La₆MgO₂₀P₄ in P-1
functional: HSE06
magnetic moment per atom: 0.00 μB/atom

ordered ZnIBr₀.₅Cl₀.₅ in Cmc2₁, zinc-site chromium (Cr_Zn)
functional: r2SCAN+rVV10, against HSE06's band edges
remark: relaxed again to a b axis 11% shorter than its try's
donor level below the CBM: 2.88 eV
acceptor charge transition level referenced to the VBM: 2.17 eV
depth of the deepest chromium defect level: 0.95 eV

La₂Lu₃MoSb₂Y in Pmm2
functional: r2SCAN
modulus of rigidity: 25 GPa
modulus of elasticity: 65 GPa

AsBaFZn in P4/nmm, start: r²SCAN
functional: G0W0@r2SCAN
min. Eg^dir (G0W0, r2SCAN start): 1.31 eV
ΔEg (direct minus fundamental, G0W0 from r²SCAN): 0.00 eV

orthorhombic OsB2 in Pmmn, (010) surface
functional: r2SCAN+rVV10
surface energy: 2.93 J/m²

Ca₂MgN₂ in Cmc2₁, (010) surface plane
functional: r2SCAN
surface energy: 1.09 J/m²

Al₄GeMgN₆ in P2₁
functional: r2SCAN
formation energy: -1.31 eV per atom

GaRu₃ in Pmma
functional: LDA
calculated band gap: 0.00 eV

Sc2Hf3Co3Cu2Sn2Sb3 in R3m
functional: HSE06
calculated Eg^dir: 1.44 eV

F₂₇H₂₄Mg₈N₆RuTl₃ in P1, (110) surface plane
functional: r2SCAN
remark: may be polar
surface energy: 0.85 J/m²

AsInO₆Si in P312
functional: an optimally tuned hybrid with spin-orbit coupling
calculated band gap: 5.62 eV

BaBi₂Ca₅O₆SiSr in Cmcm
functional: r2SCAN
V/N: 21.2 Å³ per atom

Ag3CrF6 in R-3
functional: HSE06
calculated band gap: 3.08 eV

CdIn2GeP4 in I-42m, (102) surface
functional: r2SCAN+rVV10
surface energy: 0.86 J/m²

CaF₆Si in P-31c
functional: r2SCAN
magnetic moment per atom: 0.00 μB/atom

Ba₂CuFMgO₂Te in P4/nmm
functional: HSE06+D3
magnetic moment per atom: 0.00 μB/atom